Computed values

alpha-aluminum oxide (space group R-3c), point defect Ca_{Al}, charge +1, spin 1, about C1 symmetry, nucleus: O with 3 Al at 1.87 to 1.96 Å, 1 O at 2.13 Å and 1 Ca at 2.16 Å, 2.13 Å from the atom with the most spin
functional: hybrid DFT (HSE06)
net p spin on the atom (in its PAW sphere): 0.402 electrons